DFT results

Q: What does r2SCAN+rVV10 give for antipolar orthorhombic (Pbca) Hf0.5Zr0.5O2 with Gd on 12.5% of the cation sites, Ti on 6.25% of the cation sites and compensating vacancies on 3.12% of the O sites (stress-free, one quasi-random Hf13Zr13Gd4Ti2O62 cell)?
A: The mean Bader charge of Gd is 2.21 e, the mean Bader charge of Hf is 2.72 e, the mean Bader charge of Zr is 2.68 e, the mean Bader charge of Ti is 2.30 e and the mean Bader charge of O is -1.35 e.

Task: estimate the r2SCAN+rVV10 result for ZrO2 (polar orthorhombic, Pca2_1) co-doped with Gd on 6.25% and Ge on 3.12% of cation sites, with charge-compensating vacancies on 1.56% of the O sublattice (stress-free, one quasi-random Zr29Gd2GeO63 cell).
Answer: mean Bader charge of Gd 2.21 e, mean Bader charge of Zr 2.69 e, mean Bader charge of Ge 2.48 e and mean Bader charge of O -1.35 e